Q: What does ωB97X-D3(BJ) give for the transition state of the gas-phase reaction MoH2Cp2 + Si(NH2)(OSiH3)3 → MoH(NH2)Cp2 + SiH(OSiH3)3 (singlet path; second reactant: a molecular model of an amino group on oxide; surface modeled: silicon oxynitride)?
A: The magnitude of ν_imag is 136 cm-1, the internuclear distance R(Mo–Si) of the additional bond between the two reactant fragments is 3.00 angstrom, the Mayer bond order (MBO) of the additional Mo–Si bond linking the reactants is 0.22 and the overall charge on the first reactant's atoms by Hirshfeld (stockholder) partitioning is 0.31 e.

Q: What does rev-vdW-DF2 give for CH adsorbed on the Si-terminated TaSi2(10-12) surface precovered with 7.9 Si atoms/nm² (1.53 nm² cell)?
A: The net charge of the adsorbed species by Bader analysis is -1.84 e, the adsorbate-induced work function change is -0.14 eV and the largest harmonic frequency of the adsorbed species is 3001 cm-1.

Task: estimate the rev-vdW-DF2 result for an ordered monolayer of the amine C12H27N (R-NH2 → RNH2*, R = dodecyl) on bare Nb(110) (4.34 molecules per nm², 1 per cell) (remark: this kind of calculation missed its lab check).
Answer: height of the monolayer's topmost atom above that of the uncoated surface, excluding hydrogen atoms 15.0 angstrom

Q: What does rev-vdW-DF2//r²SCAN+rVV10 give for the reaction ZrBr3* + F* + HBr(g) → ZrBr4* + HF(g) at a top Zr atom (originally bonded to 6 F) on amorphous ZrF4 (1.39 nm² cell) (remark: not checked against measurements; a state may be metastable; one site of one small amorphous model)?
A: The reaction energy of ligand uptake is 0.92 eV.

Q: What does LAK on r²SCAN geometries give for an O atom (bonded to 4 Zn; 3.56 Å from the defect) at interstitial H (charge -1; as a hydroxyl; nearest metals Zn at 2.5 Å, In at 2.5 Å, Zn at 2.6 Å, In at 2.7 Å and Zn at 2.7 Å) in In-Zn-O in the amorphous phase (In:Zn at. ratio 1:3) (remark: such values missed their lab check; a learned potential made the glass; it may ionize in a larger cell; metals trap two of the electrons, and in HSE06 such forms are almost never as stable as charge +1)?
A: The NQCC C_Q for ¹⁷O is -2.54 MHz.

Q: What does PBEsol (partly with r²SCAN force constants) + T-matrix and Boltzmann transport give for B on the Ga site in α-gallium oxide (R-3c, rhombohedral) (charge +4, B relaxed off the site, no free-carrier scattering, averaged over directions) (remark: the same calculation in r2SCAN missed its lab check on dopants that give free carriers; the defect's scattering is probably a little low; rough, as an atom is too loosely held to be harmonic)?
A: The defect concentration at which κ_latt(300 K) is 10% below its defect-free value is 1e+19 cm⁻³ and the defect concentration at which κ_latt(300 K) is 50% below its defect-free value is 1.7e+20 cm⁻³.

Task: estimate the r²SCAN molecular dynamics result for the recoil ejection of SiF2 from the surface of Si0.5Ge0.5(100)-(2×1), with one H on each dimer atom, then modified (H replaced by F: 4.9 per nm²) (kick along the outward normal to the group SiF2 as a whole, which has 2 Si-Si bonds to the surface and whose Si lies 3.01 Å below the highest atom, 1.22 nm² cell at 0 K) (remark: not checked against measurements).
Answer: outward translational energy of desorbed SiF2 (estimated, 5.502 eV recoil) 0.08 eV

Q: What does DFT-HSE06 give for Sr on the Sb site in monoclinic BiSbTe3 (P2/m, monoclinic) (an ordered alloy, with the pure elements as reservoirs) (remark: an unsure finite-size correction; not checked against measurements)?
A: The defect formation energy at mid-gap is -3.21 eV, the defect charge state q (E_F at midgap) is -1 e and the E_form at the VBM (q = -1) is -2.89 eV.

Task: estimate the HSE06 on r²SCAN geometries result for an In atom (bonded to 6 O; 4.00 Å from the defect) at an O vacancy holding two H (charge +2; as one H on metal and a hydroxyl; the missing O was bonded to 2 Ga and 1 Zn; nearest metals Ga at 1.8 Å, Ga at 1.9 Å, Zn at 2.6 Å, Ga at 2.9 Å and Ga at 3.7 Å) in amorphous oxide with a metal composition of In:Ga:Zn = 1:4:1 (remark: such values missed their lab check, which had only other elements; a learned potential made the glass).
Answer: ¹¹⁵In quadrupole coupling C_Q (eQV_zz/h) -265 MHz

Task: estimate the ωB97M(2) with measured sublimation enthalpies and rev-vdW-DF2's formation energy of the solid result for the reaction 5 MoBr4(g) + 29/3 SiH3CH3(g) → Mo5Si3(s) + 20/3 SiBr3CH3(g) + 13 H2(g) + 3 CH4(g) (remark: the same calculation in ωB97M-V missed its lab check).
Answer: reaction enthalpy at 298 K -20.22 eV

Task: estimate the DFT-HSE06 result for a vacancy of Y in cubic Y2O3 (Ia-3) (on the Y site with 6 O neighbours at a mean 2.28 Å, net spin 1 μB at charge 0 and 0 μB at charge -1) (remark: one charge is never the lowest (negative U); the host also self-traps holes; such barriers missed their lab check, and real ones can be far lower).
Answer: Marcus activation energy for hole capture by the defect in charge state -1 0.04 eV

Task: estimate the HSE06 on r²SCAN geometries result for an In atom (bonded to 4 O and 1 H; to 5 O without the defect; 2.37 Å from the defect) at an O vacancy holding one H (charge +1; as H on metal; the missing O was bonded to 4 In; nearest metals In at 2.0 Å, In at 2.3 Å, In at 2.4 Å, In at 2.8 Å and In at 4.0 Å) in amorphous form of In2O3 (remark: such values missed their lab check, which had only other elements; a learned potential made the glass).
Answer: ¹¹⁵In quadrupole coupling C_Q (eQV_zz/h) -251 MHz

Q: What does DFT-r2SCAN give for an O atom (bonded to 2 Ga and 2 Zn; 3.22 Å from the defect) at an O vacancy holding one H (charge -1; as H on metal; the missing O was bonded to 2 Ga and 1 Zn; nearest metals Ga at 1.5 Å, Ga at 1.6 Å, Zn at 2.0 Å, Ga at 3.5 Å and Zn at 3.5 Å) in amorphous oxide with a metal composition of In:Ga:Zn = 1:3:2 (remark: not checked against measurements; a learned potential made the glass; metals trap two of the electrons, and in HSE06 such forms are almost never as stable as charge +1; without the cell's charged background, about 0.2 eV higher per unit of positive charge; with the core hole its sign may differ)?
A: The O 1s binding energy shift without final-state effects, relative to the O average in the defect-free film is 0.24 eV and the initial-state O 1s core-level shift (CLS) from the same atom's binding energy in the pristine structure is -0.22 eV.

Task: estimate the PBEsol at r²SCAN's lattice result for Mg on In's site next to P on In's site in zinc-blende InP (F-43m) (charge +1, Cs symmetry, local vibrational mode: the 3rd highest of 12 found about its light atoms) (remark: further local modes may be missing).
Answer: harmonic vibrational frequency (64-site supercell, single k-point) 364 cm-1

Q: What does RPBE//r²SCAN+rVV10 give for the ligand transfer O* + SOBr2 → O-SOBr* + Br*, which hands Br to a top Zn atom (originally bonded to 3 O) on bare wurtzite ZnO(10-10) (1.34 nm² cell) (remark: not checked against measurements)?
A: The reaction energy relative to the separated reactants, at the most favorable site found is -1.80 eV.

Q: What does RPBE//r²SCAN+rVV10 give for the etch step F2(g) → F (on the site's neighbour Si) + F (on the site's neighbour Si), with the surface's Si-Si and Si-Si parted (the first reaction of F2 near the C-Si back bond of (*Si)2(*SiH)CH; C in place of the reacting Si atom) on H-terminated Si(100)-(2×1) (one H per dimer atom) (1.18 nm² cell) (remark: not checked against measurements)?
A: The E_rxn (product minus isolated reactants) is -4.78 eV.

Q: What does DD-r²SCAN give for vanadium on the Mg site in rock salt magnesium oxide (net spin 0 μB at charge +3 and 1 μB at charge +2) (remark: the carrier changes its orbital on the way; such barriers missed their lab check, and real ones can be far lower)?
A: The classical hole-capture energy barrier from the crossing of the configuration-coordinate curves, initial charge +2 is 0.02 eV and the Marcus activation energy for hole capture by the defect in charge state +2 is 0.02 eV.

Task: estimate the r²SCAN+rVV10 result for Pca2₁ ZrO2 with Sr on 6.25% and W on 6.25% of the cation sites (stress-free, one quasi-random Zr28Sr2W2O64 cell, single domain, axis 1 the long one and 3 along the polarization as counted from fluorite) (remark: not checked against measurements).
Answer: stiffness coefficient C11 310 GPa, stiffness coefficient C22 353 GPa, stiffness coefficient C33 340 GPa, stiffness coefficient C23 117 GPa, stiffness coefficient C13 94 GPa and stiffness coefficient C12 121 GPa

Q: What does DFT-r2SCAN give for an excess Co atom in non-crystalline Y2Si2O7 (charge +3, Fermi level at mid-gap, mean over cells' lowest sites) (remark: not checked against measurements; a learned potential made the glass)?
A: The insertion energy relative to bulk Co is 3.33 eV and the solution energy referenced to the isolated Co atom is -1.29 eV.

Q: What does PBEsol on r²SCAN geometries give for La at an W site in a-W2C (mean over sites) (remark: not checked against measurements; a learned potential made the glass; some hops end in hardly any well; only 1 site gave a value; sites were chosen for an easy hop of the host's atom)?
A: The migration barrier into a neighboring W vacancy is 0.10 eV.

Q: What does RPBE//rev-vdW-DF2 give for the formation of SiHI2* and H* from SiH2I2* on the Ni/Si-terminated NiSi(111) slab with PF3 preadsorbed at a surface density of 2.6 nm⁻² (1.16 nm² cell) (remark: the barrier may be too high, as the path starts above the reactants' lowest state; the layer rearranges into a higher form than its reference, and a lower one may exist; any barrier to entering the layer is left out)?
A: The TS energy vs. gas-phase reactant is 1.46 eV.

Q: What does harmonic transition-state theory on r²SCAN+rVV10//rev-vdW-DF2 give for the surface reaction AlHI2* → AlI2* + H* over η2-CuAl(001) (Al/Cu termination, b < c < a setting) (remark: the same calculation in rev-vdW-DF2 missed its lab check on barriers)?
A: The log10 k_f(200 °C) in s⁻¹ is 7.5, the log10 k_f(300 °C) in s⁻¹ is 8.5, the log10 k_f(400 °C) in s⁻¹ is 9.3, the lg(k_rev/s⁻¹) at 300 °C, site-normalised, unit coverages is 9.9 and the log10 of the reaction probability per incident gas molecule at 300 °C is 0.0.

Q: What does DFT-PBEsol give for Nb_6/ML-WS2 (ML = monolayer) (unreacted with the surface) (remark: the same calculation in r2SCAN+rVV10 missed its lab check)?
A: The energy of the heaped or upright form relative to the flat-lying form is -2.88 eV.

Q: What does r²SCAN on HSE06 geometries give for the complex formed by Ga on the Zr site and F on the O site in monoclinic zirconia (charge +1, spin 1/2, on the O site with 3 Zr at a mean 2.09 Å, about C1 symmetry, nucleus: Ga with 5 O at 1.90 to 2.12 Å, part of the defect, 2.12 Å from the atom with the most spin) (remark: a lower, rearranged state exists; the isotropic part lacks core polarization; in a test radical the isotropic part was over 25% off the all-electron value)?
A: The Fermi contact term for ⁶⁹Ga is -56.1 MHz and the anisotropic part (A∥ − a_iso)/2 of the ⁶⁹Ga hyperfine interaction is -1.03 MHz.

Q: What does PBEsol ΔSCF on r²SCAN+rVV10 geometries give for a C atom (bonded to 2 H, N and C) of intact adsorbed (3-dimethylaminopropyl)dimethylindium on clean Cu(111) surface (coverage 1.14 per nm²) (remark: its lab check passed, but had no case like this; partly dissociated, with a bond stretched by over 18%; at best metastable, as a reacted form is lower)?
A: The C 1s BE (vs. E_F, one-point calibration to experiment) is 285.28 eV.

Task: estimate the DFT-r2SCAN result for hexagonal beryllium oxide (P6_3mc, hexagonal) (wurtzite structure, in tension along [2-1-10], other stresses relaxed).
Answer: deformation energy ΔE at 1% strain in tension 0.8 meV atom⁻¹, deformation energy ΔE at 2.5% strain in tension 5.2 meV atom⁻¹, deformation energy ΔE at 5% strain in tension 19.6 meV atom⁻¹, deformation energy ΔE at 7.5% strain in tension 41.8 meV atom⁻¹, deformation energy ΔE at 10% strain in tension 70.3 meV atom⁻¹ and deformation energy ΔE at 12.5% strain in tension 103.7 meV atom⁻¹

Q: What does HSE06 on r²SCAN geometries give for an O atom (bonded to 2 In and 2 Zn; 3.47 Å from the defect) at an O vacancy holding one H (charge +1; as H on metal; the missing O was bonded to 1 In and 3 Zn; nearest metals Zn at 1.9 Å, Zn at 1.9 Å, In at 2.4 Å, Zn at 2.8 Å and In at 3.0 Å) in In-Zn-O in the amorphous phase (In:Zn at. ratio 1:2) (remark: such values missed their lab check; a learned potential made the glass; includes a lasting rearrangement of the glass)?
A: The NQCC C_Q for ¹⁷O is 2.28 MHz.

Q: What does ωB97M-V/C-PCM//B3LYP-D4 give for H3PO4-mediated Si–O bond hydrolysis in SiF3–OSi(OH)F2 (SiO2 cluster model) in water (3 further explicit waters, etchant at 1 mol/L, associative path) (remark: this method missed its lab check)?
A: The free energy of the pre-reaction complex with respect to the isolated reactants at 25 °C is 9.0 kJ/mol, the Gibbs energy change from the separated reactants to the first intermediate (adduct) at 25 °C is 10.6 kJ/mol, the G(TS2) − G(separated reactants) for H transfer at 25 °C is 14.6 kJ/mol, the Gibbs free energy of the second intermediate (adduct) relative to the separated reactants at 25 °C is 14.0 kJ/mol, the relative Gibbs energy of intermediate 3 (adduct, 25 °C, separated reactants = 0) is 41.9 kJ/mol and the Gibbs free energy of the fourth transition state (Si-O bond cleavage) relative to the separated reactants at 25 °C is 43.6 kJ/mol.

Q: What does r²SCAN+rVV10 give for one HF molecule in amorphous As2Se3 network (at one cell's lowest site, centred 2.96 Å from the nearest atom of the undisturbed glass, closest contact H to Se 2.20 Å, at rest) (remark: a learned potential made the glass)?
A: The highest harmonic normal-mode frequency of the gas species with the glass network fixed is 3290 cm-1, the rigid-host harmonic frequency ω of guest mode 2 (in descending order of frequency) is 620 cm-1, the 3rd highest harmonic frequency of the guest (host atoms fixed) is 590 cm-1, the guest harm. vib. freq. (4th highest, glass fixed) is 180 cm-1, the guest harm. vib. freq. (5th highest, glass fixed) is 80 cm-1 and the guest harm. vib. freq. (6th highest, glass fixed) is 60 cm-1.

Q: What does transition-state theory on PBEsol give for a single Zr adatom at a close-packed step of V(110) (remark: the same calculation in r2SCAN+rVV10 missed its lab check on barriers)?
A: The terrace hopping rate per path at 25 °C is 3.3e+10 s⁻¹ and the terrace hopping rate per path at 100 °C is 7.6e+10 s⁻¹.

Task: estimate the PBE0-D3(BJ)//ωB97X-D3(BJ) result for the gas-phase dissociation TeH(OtBu) → TeH + OtBu (remark: not checked against measurements).
Answer: bond dissociation energy at 0 K 1.98 eV

Q: What does LAK on r²SCAN geometries give for a Ga atom (bonded to 4 O; 3.36 Å from the defect) at an O vacancy with one H 4.4 Å away (charge +1; as H on metal; the missing O was bonded to 1 In and 2 Ga; the metals nearest to the vacant site are Ga at 2.1 Å, Ga at 2.5 Å, In at 2.7 Å, In at 3.1 Å and Ga at 3.2 Å) in amorphous In-Ga oxide (In:Ga = 2:1) (remark: such values missed their lab check; a learned potential made the glass; the sign means little, as η is near 1)?
A: The ⁷¹Ga quadrupole coupling C_Q (eQV_zz/h) is 17.2 MHz.